Task: estimate the r2SCAN+rVV10 result for the band of the wag of NH2 bonded to Al (mixed with the torsion of NH2 bonded to Al; 5 modes per cell) at the reacting site before the step N-H* + HfCl4 → N-HfCl3* + HCl on AlN(10-10) fully covered with Al–NH2 and N–H groups (one adsorbate per top-layer Al or N) (0.9 nm² cell) (remark: not checked against measurements; less sure, as it couples to atoms that were held).
Answer: integrated IR absorption intensity per cell, polarised along the surface normal 0.6 km/mol

Q: What does PBE0-D3(BJ) on r2SCAN+rVV10 geometries give for the reaction Si-O + HF → Si-F + H-O of one molecule with one Si-O bond in bridged organosilica glass (SiCOH) with 25% CH2 and 75% O bridges (simulated as Si32C16O48H32) (at one 1.63 Å bond picked as typical, with the attacked Si bonded to 4 O, and the leaving O to 2 Si at an angle of 144° to the bond) (remark: the glass is a bond-switching model)?
A: The computed Γ-point band gap of the cell before the molecule is introduced is 7.01 eV, the computed band gap Eg of the simulation cell (Γ point, pre-reactive complex) is 7.06 eV and the computed supercell band gap at Γ in the product state is 7.07 eV.

Task: estimate the PBEsol ΔSCF on r2SCAN+rVV10 geometries result for an N atom (in C6H19HfN4; bonded to 2 H and N; accepting an H bond from N) of the adsorbed product of the step N-Hf(NEtMe)3* + N2H4 → N-Hf(NEtMe)2(NHNH2)* + HNEtMe (earlier: Hf(NEtMe)4 binds at N-H and loses NEtMe as HNEtMe) on (0001)-oriented β-Si3N4 with surface concentrations of 6.0 × 10¹⁴ NH2/cm² and 6.0 × 10¹⁴ NH/cm² (coverage 0.67 per nm²) (remark: its lab check passed, but had no case like this; the product may have lower forms).
Answer: N 1s binding energy (referenced to the vacuum level of the adsorbate-free surface, calibrated to one measured line) 403.86 eV and N 1s binding energy shift relative to the substrate peak 3.30 eV

Q: What does ωB97M-V//PBE0-D3(BJ) give for the gas-phase reaction GeMe3Cl → GeMe3 + Cl?
A: The bond-breaking enthalpy at 298 K is 437.9 kJ mol⁻¹, the ΔGr at 298 K and 1 bar is 397 kJ mol⁻¹, the ΔGr at 500 K and 1 bar is 369 kJ mol⁻¹ and the ΔGr at 700 K and 1 bar is 341 kJ mol⁻¹.

Q: What does LAK on r2SCAN geometries give for a Ga atom (bonded to 4 O; 2.55 Å from the defect) (the lower in coupling of 2 such) at interstitial H (charge +1; as a hydroxyl; nearest metals Ga at 2.5 Å, Ga at 2.5 Å, In at 2.6 Å, Ga at 2.9 Å and Ga at 3.3 Å) in amorphous InGaZnO_x (In/Ga/Zn molar ratio 1/2/1) (remark: such values missed their lab check; a learned potential made the glass)?
A: The C_Q(⁷¹Ga) is -17.0 MHz.

Q: What does r2SCAN give for an O atom (bonded to 2 In and 1 Ga at 1.92 to 2.19 Å) in amorphous InGaZnO4 (cooled at 270 K/ps) (defect-free, quenched sample 1) (remark: such values missed their lab check; a learned potential made the glass)?
A: The C_Q (e²qQ/h) of ¹⁷O is 2.71 MHz and the quadrupolar asymmetry is 0.54.

Task: estimate the r2SCAN on HSE06 geometries result for an interstitial H atom (H_i) in α-quartz GeO2 (charge 0, spin 1/2, about C1 symmetry, nucleus: O with 1 H at 0.98 Å and 1 Ge at 1.78 Å, 2.24 Å from the atom with the most spin) (remark: this charge is never the stable one).
Answer: quadrupolar coupling constant χ of oxygen-17 7.27 MHz and integrated spin magnetization in the atom's Voronoi volume 0.104 electrons

Q: What does ωB97M-V//ωB97X-D3(BJ) give for the gas-phase dissociation InH3(AsH3)⁺ (in loosely held pieces) → InH2(AsH3)⁺ + H (remark: not checked against measurements)?
A: The 0 K dissociation energy is 1.50 eV.

Q: What does r2SCAN+rVV10 give for the band of the bend of OH bonded to two Al (the 4th highest in wavenumber of 4 such; 3 modes per cell) at the reacting site after the step O-H* + Hf(MeCp)2Me(OMe) → O-Hf(MeCp)2(OMe)* + CH4 on (0001)-oriented α-Al2O3 with a hydroxylated surface (15.3 bridging OH sites/nm²) (1.4 nm² cell) (remark: such values missed their lab check in r2SCAN+rVV10; the product may have lower forms; less sure, as it couples to atoms that were held)?
A: The ω_harm (intensity-weighted mean) is 629 cm-1.

Q: What does ωB97M-V//ωB97X-D3(BJ) give for the gas-phase dissociative electron attachment e⁻ + HfMeCl → HfMe + Cl⁻ (remark: not checked against measurements)?
A: The Eth (thermochemical, 0 K) is 1.59 eV.

Q: What does PBEsol on r2SCAN+rVV10 geometries give for a shorted capacitor of wurtzite Al0.67Sc0.33N (0001) between Rh(111) electrodes (8 cation planes thick, ordered alloy with zigzag chains of the rarer cation, fcc Rh strained to fit the film, abrupt single-domain model) (remark: the same calculation in r2SCAN+rVV10 missed its lab check; includes any change in the interface's bonding)?
A: The electron barrier change ΔΦn upon polarization switching (away from the electrode minus toward it) is -0.09 eV.

Task: estimate the r2SCAN+rVV10 result for the removal of one surface atom as MoF6(g) on Mo(110) surface carrying 10.7 adsorbed fluorine atoms per nm², with no termination before adsorption (0.84 nm² cell) (remark: not checked against measurements; an upper bound).
Answer: removal energy at the easiest site found, with any ligands taken from the surface 8.02 eV

Q: What does CCSD(T)//ωB97X-D3(BJ) give for dissociative ionization of gaseous TiF(OH)2 to TiF(OH)⁺ + OH + 2e⁻ by electron impact (remark: not checked against measurements)?
A: The Eth (thermochemical, 0 K) is 12.62 eV.

Task: estimate the r2SCAN on r2SCAN+rVV10 geometries result for a surface Ir atom (bonded to 9 Ir, and to Cl and Ti of the adsorbate; 0.1 Å above the adsorbate-free surface's top heavy atom) beside intact adsorbed TiCl4 on pristine Ir(111) (coverage 0.98 per nm²).
Answer: initial-state Bader charge of Ir (no core hole) 0.01 e and Bader atomic charge q(Ir) in the core-hole final state, hole charge counted -0.14 e

Q: What does r2SCAN give for a substitutional Au impurity at the Zr site (AuZr) in monoclinic ZrO2 (in its lowest form at each charge) (remark: not checked against measurements)?
A: The lowest of the three principal elastic dipole components, charge +1, Fermi level pinned to the VBM (positive = lattice dilation) is -8.9 eV, the middle principal elastic dipole moment at charge +1, Fermi level at VBM (sign convention: positive expands the crystal) is 0.9 eV and the P_max(q = +1, EF = E_VBM), largest eigenvalue of the elastic dipole tensor (positive = expansion) is 7.4 eV.

Task: estimate the rev-vdW-DF2 result for MoOCl2* → MoCl2* + O* on the Si-terminated Mo3Si(110) surface (remark: this method puts whole depositions too far uphill).
Answer: reaction energy at infinite separation of the adsorbed species 0.06 eV